{"compound": "AlHf4C2Te", "space_group": "P-6m2", "method": "PBEsol", "formation energy per atom [eV atom⁻¹]": -0.80}